Relaxed structures from a DFT study of the aqueous cleavage of the Zn-O bond of Zn(OH)(H2O)2-OSn(OH)3 (a cluster model of an oxide of In, Ga, Zn or Sn, such as IGZO or ITO) by water; 3 further explicit waters, hydrolysis

They can include metastable forms and fragments. Learned potentials proposed many of the starting structures.

The products' complex (16 H, 11 O, 1 Sn and 1 Zn atoms, singlet), relaxed in B3LYP-D4 in a continuum of water:
29
pbc="F F F"
O 1.21 1.195 -0.031
Sn -0.062 0.089 -1.241
O -1.458 -0.624 -2.586
O 1.195 0.175 -2.849
O 0.522 -1.761 -0.537
Zn 0.761 -0.851 3.123
O 1.193 -1.129 4.947
O -1.159 -1.029 2.494
O -1.483 0.149 0.254
O -2.195 1.515 -3.998
O -0.87 2.172 -1.785
O 1.684 -2.007 1.726
O 1.054 1.059 2.516
H 2.135 1.112 -0.31
H -2.22 -0.981 -2.105
H 2.034 0.603 -2.622
H 1.185 -2.073 5.16
H -1.464 -1.943 2.392
H -1.303 -0.569 1.586
H 1.261 -1.904 0.796
H -1.836 1.042 0.385
H -2.037 0.62 -3.582
H -3.154 1.655 -3.958
H -0.167 2.831 -1.908
H -1.384 2.131 -2.642
H 0.955 -2.281 -1.23
H 2.629 -1.818 1.622
H 1.838 1.489 2.89
H 1.136 1.129 1.494

The reactants' complex (16 H, 11 O, 1 Sn and 1 Zn atoms, singlet), relaxed in B3LYP-D4 in a continuum of water:
29
pbc="F F F"
O -0.469 -2.27 1.606
Sn -0.33 -0.214 1.957
O -2.262 -0.043 2.651
O 0.223 -0.408 3.933
O -1.061 0.043 -0.057
Zn 0.048 0.842 -1.502
O 2.039 0.643 -1.02
O 0.013 -0.971 -2.595
O 1.649 -0.367 1.28
O -0.371 1.797 -3.291
O 0.011 1.851 1.891
O -0.134 2.714 -0.535
O 0.159 -2.982 -0.87
H -0.875 2.625 -3.22
H -2.857 0.141 1.909
H 1.186 -0.49 3.994
H 2.49 1.495 -0.914
H 0.745 -1.068 -3.223
H 0.075 -1.753 -1.969
H -0.069 2.469 0.453
H 1.925 -1.296 1.276
H 1.975 0.234 -0.075
H -0.829 1.26 -3.959
H -0.115 -2.73 0.065
H -0.614 2.304 2.477
H -1.42 -0.81 -0.346
H 0.595 3.328 -0.714
H -0.399 -3.737 -1.109
H -1.326 -2.607 1.908
